Simulation summary

| compound | symmetry | system | functional | remark | E_form [eV] |
|---|---|---|---|---|---|
| rhombohedral GeSb2Se2Te2 | R3m, No. 160 | V_{Sb}[0] (next to 6 Se), 28-atom cell, from the pure elements | PET-OMat-S (machine-learned potential) | doubtful: it includes the strain energy of another functional's geometry | 0.85 |
| rhombohedral HfSiC2 | R3m, No. 160 | V_{C}[0] (next to 3 Hf and 1 Si), 28-atom cell, from the pure elements | PET-OMat-S (machine-learned potential) | - | 0.80 |
| In4Al2As3Sb3 | P1 | neutral Al vacancy (next to 3 As and 1 Sb), 24-atom cell, from the pure elements | MACE-MPA-0 (machine-learned potential) | - | 1.71 |
| orthorhombic ordered AlP0.75Sb0.25 | Amm2, No. 38 | Sb_{Al}[0] (next to 2 P and 2 Sb), 32-atom cell, from the pure elements | revPBE+D3(BJ) | doubtful: it includes the strain energy of another functional's geometry | 2.49 |
| tetragonal CdPd5As | P4/mmm, No. 123 | Pd_{Cd}[0], 28-atom cell, from the pure elements | DFT-r2SCAN | - | 1.36 |
| cubic GaB3P4 | P-43m, No. 215 | V_{P}[0], 32-atom cell, from the pure elements | DFT-PBE | - | 2.87 |
| cubic ordered Mg0.5Zn0.5Rh2O4 | F-43m, No. 216 | V_{O}[0] (next to 3 Rh and 1 Zn), 28-atom cell, from the pure elements | DFT-PBEsol | - | 2.86 |
| Al2MnO4 spinel | Fd-3m, No. 227 | V_{Mn}[0], 28-atom cell, from the pure elements | RPBE | doubtful: it includes the strain energy of another functional's geometry | 3.91 |